Simulation summary

PET-OMAD-S (machine-learned potential) predicts that a sheet of W2TeSe3 has a min. optical phonon freq. at Γ (imag. as negative) of 90.85 cm⁻¹. DFT-HSE06 predicts that Sr<sub>2</sub>H<sub>2</sub>ClBr in P4mm (+2.25% shear deformation between [110] and [001]) has a calculated direct band gap of 4.972 eV. DFT-PBE gives MgCuPI in P4/mmm (remark: doubtful: the cell is unstable against strain in DFT) a C11 of 65.46 GPa, a C12 of 99.47 GPa, a C13 of 20.32 GPa, a C33 of 110.5 GPa and a C44 of 15.69 GPa. DFT (LDA) gives MgPb<sub>4</sub>SSe<sub>4</sub> in I4mm an average volume per atom of 25 Å³/atom.